| crystal | symmetry | case | functional | remark | result |
|---|---|---|---|---|---|
| silicon (Si) | - | Au–S complex (Au_{Si}–S_{Si}), charge +1, spin 1, about C3v symmetry, nucleus: Si with 4 Si at 2.33 to 2.36 Å, 3.81 Å from the atom with the most spin, mean of 3 alike | DD-PBE0 on HSE06 geometries | the ground state is unsure; the isotropic part lacks core polarization | isotropic part of the ²⁹Si hyperfine tensor 2.77 MHz; ²⁹Si dipolar hyperfine coupling T (A∥ = a_iso + 2T) -0.47 MHz |
| MgZnO2 | Pmc21 | interstitial Ag, an ordered alloy | HSE06 | a lower state may be missing; this method missed its lab check on levels | zero-phonon line for electron capture in charge state +2 3.53 eV; Franck-Condon shift dFC for capture of an electron by a center of charge +2 1.01 eV; luminescence peak if a centre of charge +2 captures an electron radiatively 2.51 eV; emission linewidth at 300 K for electron capture by the +2 charge state 0.61 eV |
| an extra Na atom in amorphous Ru46W28N26 | - | relaxed from the largest voids, mean over sites | RPBE on r2SCAN geometries | the same calculation in r2SCAN missed its lab check; a learned potential made the glass; the glass settled further at some sites; other atoms move most in some hops; single hops understate the barrier to diffusion | minimum migration energy for one hop 1.41 eV; E_sol at the saddle point of the easiest hop, referenced to bulk Na 2.23 eV |
| amorphous oxide of In and Ga in the atomic ratio 1:2 | - | O atom (bonded to 1 In and 2 Ga; 3.32 Å from the defect) at interstitial H (charge +1; as a hydroxyl; nearest metals Ga at 2.3 Å, Ga at 2.5 Å, Ga at 2.6 Å, In at 2.8 Å and In at 2.9 Å) | r2SCAN | not checked against measurements; a learned potential made the glass; without the cell's charged background, about 0.2 eV higher per unit of positive charge; with the core hole its sign may differ | initial-state oxygen 1s core-electron binding energy minus its mean value in the film without defects 0.12 eV; ΔEB(O 1s, initial state) with respect to the same site in the defect-free cell 0.01 eV |
| gas-phase dissociation Ti(C5Me5)H3 → Ti(C5Me5)H2 + H | - | - | r2SCAN-D4//ωB97X-D3(BJ) | not checked against measurements | 0 K bond dissociation energy 2.56 eV |
| fluorine substituting for oxygen in amorphous indium gallium zinc oxide (In:Ga:Zn = 4:2:3) | - | - | DD-PBE0 | a learned potential made the glass; not checked against measurements; a lower hop is often missed; one hop doesn't show how mobile it is | SD of the lowest hop barrier over sites, F hopping at charge +1 0.37 eV |
| β-Si3N4(0001) with 6.0 NH2 and 6.0 NH per nm² | - | band of the symmetric C-H stretch of CH3 bonded to C (one mode per cell) at the reacting site after the step N-H* + Si(nPr)(OMe)3 → N-Si(nPr)(OMe)2* + MeOH, 1.5 nm² cell | PBEsol | the product may have lower forms | average bond length for the stretching mode 1.105 Å |
| Mo | Im-3m | W-F pair (W on Mo's site and F off-centre on a vacant Mo site), 108-site supercell, 4.58 Å apart, on lattice sites 4.46 Å apart, sharing 1 host neighbour, F beside 5 Mo | r2SCAN | - | d_min(F-Mo) 2.19 Å; distance of the fluorine atom from its nominal lattice position 1.05 Å |
| amorphous oxide of Ga and Zn in the atomic ratio 1:1 | - | O atom (neighbours Ga at 1.84 Å (which has 4 O), Zn at 1.99 Å (3 O), Ga at 2.17 Å (5 O), Zn at 2.24 Å (3 O); 2.89 Å from the defect) at an O vacancy holding one H (charge -1; as H on metal; the missing O was bonded to 1 Ga and 2 Zn; nearest metals Ga at 1.7 Å, Zn at 2.0 Å, Zn at 2.3 Å, Zn at 2.8 Å and Ga at 3.6 Å) | r2SCAN | not checked against measurements; a learned potential made the glass; it may ionize in a larger cell; metals trap two of the electrons; without the cell's charged background, about 0.2 eV higher per unit of positive charge; with the core hole its sign may differ | initial-state oxygen 1s core-electron binding energy minus its mean value in the film without defects 0.20 eV; ΔEB(O 1s, initial state) with respect to the same site in the defect-free cell 0.61 eV |
| pristine (010) surface of β-Ga2O3 | - | ordered monolayer of the sulfonic acid C4H10O3S (R-SO3H → RSO3* + H*, R = butyl, H* on a surface anion), areal density 1.46 nm⁻², 1-molecule supercell | rev-vdW-DF2 | - | number of gauche defects in the tails 0 per cell; mean number of surface anchoring bonds 2 per molecule; bond length ⟨r(O_mol–Ga_surf)⟩ 1.94 Å |
| Ta_6/ML-MoTe2 (ML = monolayer) | - | lowest-energy geometry found, no chemical reaction with the support | HSE06+D3(BJ)//r2SCAN+rVV10 | the same calculation in r2SCAN+rVV10 missed its lab check; rests on an intact structure that is metastable against reacting with the surface; the program warned about an electronic state | Eb = [n E_adatom/slab − E_cluster/slab − (n − 1) E_slab]/n 2.89 eV |
| pristine tantalum (110) substrate | - | surface Ta atom (bonded to 10 Ta, and to Cl and Si of the adsorbate; 0.1 Å above the adsorbate-free surface's top heavy atom) beside reacted Si2Cl6 (split into ClSi (on Ta), 5 × Cl (on Ta) and Si (on Ta)), θ = 0.81 nm⁻² | r2SCAN+rVV10 | other products may be lower | lower end of the Ta–Ta bond-length range 2.80 Å; maximum Ta–Ta bond length 3.35 Å; Ta–Cl(ads) bond length 2.59 Å; Ta–Si(ads) bond length 2.77 Å |
| F at the Cu/TaN coincidence phase boundary, (111) plane of Cu against the N-terminated (0001) plane of WC-type TaN | - | solute coverage 1 atom per 0.66 nm², 4:3 coincidence cell, 30° rotation, TaN strained -0.6% and -0.6% | r2SCAN | not checked against measurements; an idealized interface, with no sites tried inside the TaN; the fracture surfaces are metastable; the host has moments that may be an artifact | free-surface segregation energy of a substitutional solute in bulk copper, segregated to the TaN fracture surface (negative if bound) -4.99 eV |
| the aqueous reaction SiF(OH)2(CH3) + H2O2 → SiF(OH)2(OCH3) + H2O | - | undissociated molecules at 1 mol/L in pure water, no explicit solvent | DLPNO-CCSD(T)/CBS//B3LYP-D4 plus ωB97M-V/SMD solvation | checked against only a few measurements | change in Gibbs energy on reaction at 25 °C -331.5 kJ/mol |
| orthorhombic (Pca2_1) Hf0.5Zr0.5O2(001) ferroelectric capacitor with Nb-terminated NbN(111) electrodes at zero bias | - | cation-ordered monodomain film of 8 cation layers, rocksalt NbN electrodes strained to the film lattice, sharp interfaces, P relative to cubic fluorite | PBEsol on r2SCAN+rVV10 geometries | the same calculation in HSE06 missed its lab check; an electrode reconstructed; a band edge may be pinned at the Fermi level; electrons in the film probably pin an interface's barrier | Schottky barrier for electrons ΦBn (P toward the contact) 0.34 eV |
| θ-TaN(0001), with a full layer of NH in the places of the next N | - | band of the bend of NH bonded to three Ta (mixed with the symmetric Ta-N stretch of NH bonded to three Ta; the 2nd highest in wavenumber of 3 such; 10 modes per cell), 0.9 nm² cell | rev-vdW-DF2 | such values missed their lab check in r2SCAN+rVV10; an idealized termination | intensity-weighted harmonic frequency ΣI_iω_i/ΣI_i 716 1/cm |
| reaction AlH3(N(CH3)3)* → AlH3* + N(CH3)3* on Al/Sc-terminated Al3Sc(111) precovered with 2.5 (MeCp) per nm² | - | supercell area of 2.03 nm² | RPBE//rev-vdW-DF2 | the surface itself rearranges; the layer rearranges into a higher form than its reference, and a lower one may exist; it may split as it lands; may include a further rebuilding of the surface; the reactant is unbound in this method, so this means little | forward barrier Ea,fwd, referenced to the adsorbed reactant 0.38 eV |
| the reaction Ru(CH2CHCH2)2(cod)* → Ru(cyclo[CCH2CH2CHCHCH2CH2CH])(CH2CHCH2)2* + H* on Ru(0001) precovered with 7.5 NH per nm² | - | 1.59 nm² cell, cod: 1,5-cyclooctadiene | harmonic transition-state theory on rev-vdW-DF2 | this method missed its lab check on clean surfaces' barriers; the layer has a lower arrangement that the search missed; may be too fast, as any rise to the separated fragments isn't counted | log10(k1/s⁻¹), forward step, T = 200 °C 1.4; log10(k1/s⁻¹), forward step, T = 300 °C 3.4; log10(k1/s⁻¹), forward step, T = 400 °C 4.8; base-10 logarithm of the reaction probability per incident gas molecule at 300 °C, if not blocked by the layer -7.0 |
| low quartz (silica) | - | B–Mg complex (B_{Si}–Mg_{Si}), charge -1, atom: B with 3 O at 1.36 to 1.38 Å, part of the defect | HSE06 ΔSCF on r2SCAN geometries | such values missed their lab check, which had only other elements | B 1s core-level binding energy shift relative to substitutional B on the Si site in charge state -1 1.13 eV |
| HfO2(001) (monoclinic, clean surface) | - | surface O atom (bonded to H and 2 Hf; donating an H bond to O; level with the adsorbate-free surface's top heavy atom) beside reacted iPrOH (split into C3H7O (on Hf) and H (on O)), θ = 0.95 nm⁻² | PBEsol ΔSCF on r2SCAN+rVV10 geometries | its lab check passed, but had no case like this; the surface is metastable, as it has a lower form; other products may be lower | EB(O 1s) (adsorbate-free surface E_vac = 0, calibrated to one experimental line) 537.31 eV; O 1s chemical shift referenced to the substrate's own O 1s line 1.12 eV |
| F-decorated V_O near the interface of SiO2 on the polar faces of 4H-polytype SiC | - | 2.6 Å into the amorphous SiO2 from interface 1, the Si face (0001) of 4H-SiC against SiO2 | HSE06 | one site in one model; the passivant doesn't stay bonded at the defect | total spin moment in charge state -1 0.00 Bohr magnetons; length of the shortest bond formed by the F atom, with Si, charge state -1 1.605 Å; IAO charge of the F atom, charge state -1 -0.53 e |
| an O vacancy with added 2 H near the interface of SiO2 on the polar faces of GaN | - | 1.4 Å into the amorphous SiO2 from interface 2, the N face, (000-1), of GaN against SiO2 | HISS | one site in one model; includes a wider rearrangement of the stack; the same calculation in HSE06 missed its lab check | E(+2/0) − EV, with EV of GaN 2.70 eV |
| AlN(10-10), with one NH2 on each top Al and one H on each top N | - | reaction N-H* + N-Ti(NH2)3* → (N)2Ti(NH2)2* + NH3 (condensation; following N-H* + TiCl4 → N-TiCl3* + HCl and then N-TiCl3* + NH3 → N-TiCl2(NH2)* + HCl and then N-TiCl2(NH2)* + NH3 → N-TiCl(NH2)2* + HCl and then N-TiCl(NH2)2* + NH3 → N-Ti(NH2)3* + HCl; the grafted Ti is bonded to one NH and one NH2 of the surface), 0.93 nm² cell | HSE06-D3(BJ)//r2SCAN+rVV10 | - | lowest unoccupied eigenvalue of the final-state slab (E_vac = 0, any gas-phase product removed) -1.21 eV |
| intergranular diffusion of Si along the Σ9 (114)[1-10] symmetric tilt boundary in bcc W | - | - | RPBE | the same calculation in r2SCAN missed its lab check; may depend on the cell's width | silicon interstitial or interstitialcy migration barrier in the [22-1] direction 4.17 eV |
| AlN (space group P63mc) doped with 1.3×10²¹ cm⁻³ O (2.78% of the N sublattice) | - | periodic dopants in the neutral charge state, lattice vectors of the r2SCAN-relaxed undoped host, spin-orbit effects omitted | HSE06 on r2SCAN geometries | not checked against measurements | EF relative to the CB edge (undoped host, rigid bands, equal number of added electrons) 0.826 eV; DOS at the Fermi level in the rigid-band approximation (undoped host, same electron density) 8.9e+21 per eV per cm³ |
| interstitial O near the interface of HfO2/SiO2 on Si(110) | - | 0.9 Å into the amorphous SiO2 from interface 3, the second interface of SiO2 with HfO2, bonded to 1 Hf + 1 O + 1 Si at charge 0, bonded to 1 Hf + 1 Si at charge -2, Fermi level at the VBM of Si, against O2 molecules | r2SCAN | one site in one model; includes a wider rearrangement of the stack; not converged with the cell's size; not checked against measurements | E_f (q = -2) 0.20 eV |
| titanium at a Σ5 coincidence-site-lattice symmetric tilt boundary in fcc Al, (310) plane and [001] tilt axis | - | on Al sites, solute coverage 3.96 atoms/nm² | r2SCAN | - | dilation normal to the GB plane relative to the clean GB 0.09 Å |
| zinc oxide (ZnO) | - | Ag–Mg complex (Ag_{Zn}–Mg_{Zn}), charge +1, spin 1, about C1 symmetry, nucleus: Zn with 4 O at 1.95 to 2.02 Å, 3.41 Å from the atom with the most spin | PBEsol on HSE06 geometries | - | CQ(⁶⁷Zn) 9.30 MHz; atomic spin population (Voronoi partitioning) 0.010 electrons |
| amorphous indium gallium zinc oxide with an atomic ratio of In:Ga:Zn = 3:2:1 | - | O atom (bonded to 2 In and 1 Ga; 3.97 Å from the defect) at interstitial H (charge -1; as a hydroxyl; nearest metals In at 2.6 Å, Zn at 2.6 Å, In at 2.7 Å, Ga at 2.8 Å and Ga at 3.0 Å) | HSE06 on r2SCAN geometries | such values missed their lab check; a learned potential made the glass; it may ionize in a larger cell; metals trap two of the electrons, and in HSE06 such forms are almost never as stable as charge +1 | ¹⁷O quadrupole coupling constant (C_Q) 4.28 MHz |
| gallium nitride (GaN) | - | Li–H complex (Li_{Ga}–H_{i}), charge 0, spin 1/2, about Cs symmetry, nucleus: N with 3 Ga at 1.94 to 1.98 Å and 1 Li at 2.12 Å, with the most spin | DD-PBE0 on HSE06 geometries | - | ¹⁴N Fermi contact hyperfine constant 21.8 MHz; dipolar hyperfine coupling T of ¹⁴N (A∥ = A_iso + 2T) 33.3 MHz; ¹⁴N NQCC 3.92 MHz; atomic spin population (Voronoi partitioning) 0.704 electrons |
| gaseous Ir(CO)2(NO) | - | name: dicarbonyl(nitrosyl)iridium | binary-encounter-Bethe (BEB) theory on G0W0 levels//ωB97X-D3(BJ) | not checked against measurements | electron-impact TICS at 70 eV 15.6 Å²; electron-impact TICS at 100 eV 15.6 Å²; electron-impact TICS at 200 eV 13.1 Å²; electron-impact TICS at 500 eV 8.05 Å²; electron-impact TICS at 1000 eV 4.97 Å² |
| nickel monoaluminide (NiAl) | Pm-3m | reconfigured defect derived from C substituting for Al | RPBE + defect scattering theory | not checked against measurements; a host atom left its site as it relaxed | specific residual resistivity (dilute limit) 11.1 μΩ cm per at.% |